First-principles data

Ag4Cd3Sn (Pmma), compare: mixture by DFT-LDA => computed band gap in LDA 0.00 eV